First-principles data

Within DFT-r2SCAN, ScZrNbAl3 [R3m] is found to have a largest atomic magnetic moment of 0.29 μ_B, a spontaneous magnetization of 0.00 T, an absolute spin polarisation at the Fermi level of 0.00 % and an E(lowest non-FM order) − E(FM) of -5 meV per magnetic atom.

Within r2SCAN+rVV10, MoIn26SnP26 [F-43m] is found to have a largest atomic magnetic moment of 1.77 μ_B, a spontaneous magnetization of 0.00 T and an E(lowest non-FM order) − E(FM) of -6 meV per magnetic atom.

monoclinic FeCr2N3 [C2/m] was studied in DFT-r2SCAN, where its largest atomic magnetic moment equals 3.58 μ_B, its spontaneous magnetization equals 0.00 T and its E(lowest non-FM order) − E(FM) equals -194.7 meV per magnetic atom.

LaSn [Cmcm] was studied in DFT-r2SCAN (remark: the magnetic order is undecided), where its largest atomic magnetic moment equals 0.04 μ_B, its spontaneous magnetization equals 0.02 T and its absolute spin polarisation at the Fermi level equals 9 %.

hexagonal TiNb3S6 [P6_322] was studied in r2SCAN+rVV10 (remark: the magnetic order is undecided), where its largest atomic magnetic moment equals 0.76 μ_B, its spontaneous magnetization equals 0.07 T, its absolute spin polarisation at the Fermi level equals 74 % and its E(lowest non-FM order) − E(FM) equals 2 meV per magnetic atom.

Within DFT-r2SCAN, CoOsGe2 [P21] is found to have a largest atomic magnetic moment of 1.26 μ_B, a spontaneous magnetization of 0.00 T and an E(lowest non-FM order) − E(FM) of -12 meV per magnetic atom.

4H(b)-TaSe2 was studied in r2SCAN+rVV10, where its largest atomic magnetic moment equals 0.32 μ_B, its spontaneous magnetization equals 0.00 T, its absolute spin polarisation at the Fermi level equals 0.00 % and its E(lowest non-FM order) − E(FM) equals -20 meV per magnetic atom.

U3Zr6C7N2 [P-31m] was studied in DFT-r2SCAN, where its largest atomic magnetic moment equals 1.29 μ_B, its spontaneous magnetization equals 0.00 T, its absolute spin polarisation at the Fermi level equals 0.00 % and its E(lowest non-FM order) − E(FM) equals -7.7 meV per magnetic atom.

Within DFT-r2SCAN, tetragonal Mn8CoNiPt6 [P4_2/mcm] is found to have a largest atomic magnetic moment of 4.02 μ_B, a spontaneous magnetization of 0.28 T, an absolute spin polarisation at the Fermi level of 35 % and an E(lowest non-FM order) − E(FM) of -49 meV per magnetic atom.

Within r2SCAN+rVV10, trigonal Mg2VS3 [P-3m1] is found to have a largest atomic magnetic moment of 2.40 μ_B, a spontaneous magnetization of 0.11 T and an E(lowest non-FM order) − E(FM) of -165 meV per magnetic atom.

orthorhombic CuTiRuO6 [Cmmm] was studied in DFT-r2SCAN, where its largest atomic magnetic moment equals 0.71 μ_B, its spontaneous magnetization equals 0.00 T, its absolute spin polarisation at the Fermi level equals 0.00 % and its E(lowest non-FM order) − E(FM) equals -19 meV per magnetic atom.

MnCu3As2 [P4mm] was studied in DFT-r2SCAN (remark: the magnetic order is undecided), where its largest atomic magnetic moment equals 3.97 μ_B, its spontaneous magnetization equals 0.56 T, its absolute spin polarisation at the Fermi level equals 41 % and its E(lowest non-FM order) − E(FM) equals 1 meV per magnetic atom.